At the r2SCAN+U, at 0 K, by one route level, MoO3 (#33) shows a spontaneous polarization of 59.0 μC cm⁻².

According to r2SCAN with the gap of HSE06, with independent particles, FeOF (Pmn21) has a film extinction coefficient at 193 nm of 1.29 and a Re(ñ) of the film at 193 nm of 1.83.

According to r2SCAN meta-GGA, the (021) surface plane of α-VIr (#65) has a γ_surf of 2.85 J/m^2.

At the HSE06 hybrid DFT level, skutterudite Sn3Ir2S3 (R-3) shows a calculated Eg (direct) of 1.40 eV.

At the Boltzmann equation in r2SCAN+U level, Y6Cu11O24 (#2) shows a wave-like tunneling fraction of the lattice thermal conductivity at 300 K from the Boltzmann transport equation with r2SCAN+U of 4.31 % and an average phonon linewidth-to-frequency ratio at 300 K from the Boltzmann transport equation with r2SCAN+U of 0.94 %.

At the r2SCAN meta-GGA level, PbTi2SnW2O12 (#5) shows a calculated Eg (direct) of 1.95 eV.

According to r2SCAN meta-GGA, CaNiO2 (#166) has a shear modulus μ of 88 GPa and a Young's modulus of elasticity of 222 GPa.

At the r2SCAN meta-GGA level, YAlO3 perovskite shows a calculated E_gap of 6.26 eV.